Simulation summary

Q: What does optB88-vdW//rev-vdW-DF2 give for the SiH$_4$ adsorbate on the NiSi(111) slab with mixed Ni–Si termination and a pre-existing adlayer of 2.6 PF$_3$ units per nm² (supercell area of 1.16 nm²) (remark: the same calculation in rev-vdW-DF2 missed its lab check on clean surfaces)?
A: The adsorption energy (negative if bound) is -0.38 eV and the change in adsorption energy from the clean surface (positive if weaker) is -0.07 eV.